Calculations on PoCl [C2/m] (+2.25% biaxial strain in the (001) plane, other dimensions held) with HSE06+D3(BJ) yield a calculated lowest direct band-gap energy E_dir of 1.000 eV.
With DFT-r2SCAN, we obtain for Nb2Mn3Sn [R-3m, rhombohedral] (fixed Nb2Mn3Ge cell) a magnetic moment of 0.76 μB per atom.
Calculations on PtTe [R-3m, rhombohedral] (+1.6% biaxial strain in (0001), no Poisson relaxation) with rVV10 yield an electronic DOS in a window of about ±0.2 eV centered on the Fermi energy of 0.521 states/eV per atom, an average electron speed at the Fermi level of 7.123 10⁵ m/s, a total energy per atom referenced to zero strain of 7.324 meV/atom and a mean biaxial stress (tension positive) of 2.858 GPa.
With MACE-MPA-0 (machine-learned potential), we obtain for AlPbO3 [P-31m] a Voigt–Reuss–Hill shear modulus of 18.41 GPa, a Young's modulus (Voigt–Reuss–Hill average) of 45.47 GPa, an elastic stiffness coefficient c11 of 139.5 GPa, an elastic stiffness coefficient c12 of 36.68 GPa, an elastic stiffness coefficient c13 of 0.32 GPa and an elastic stiffness coefficient c33 of 19.06 GPa.
With DFT-PBEsol, we obtain for Ca2SnSiAs4 [I-4, tetragonal] a direction-averaged hole mass mh (harmonic mean) of 0.266 m₀.
Calculations on NaCa2InCl6 [R3, rhombohedral] with DFT-PBEsol yield a lowest zone-center optical phonon frequency (negative if imaginary) of 52.64 cm⁻¹, an orientationally averaged electronic relative permittivity εr,∞ of 3.172, a static refractive index n(0) averaged over directions of 1.781 and a ne − no of -0.026.
With DFT (LDA), we obtain for Al4Se5S [P1] a calculated electronic band gap of 1.77 eV.
With DFT-r2SCAN, we obtain for TaRe2MoP4 [P3m1] an average volume per atom of 14.6 Å³ per atom.
Calculations on Ga3AlSb3N [Pmm2] with DFT (LDA) (remark: doubtful: it includes the strain energy of another functional's geometry) yield an E_f of -0.13 eV/atom.
Calculations on NaGaIn2Cl6 [R-3] with DD-PBE0 yield a calculated lowest direct band-gap energy E_dir of 4.908 eV.
Calculations on Na2AlF5 [P4/mmm, tetragonal] with sX-LDA yield a calculated electronic band gap of 8.60 eV.
With DFT (LDA), we obtain for InGa5NPAs4 [Pmm2, orthorhombic] an average volume per atom of 20.4 Å³ per atom.